Computed values

Task: estimate the HSE06 result for LiCd₂GaS₄ [I4̄2m] (under biaxial strain of -1.5% in the (001) plane).
Answer: computed direct gap E_g,dir 3.035 eV, energy relative to the unstrained structure 1.625 meV per atom and half-trace of the in-plane stress tensor (compression negative) -0.772 GPa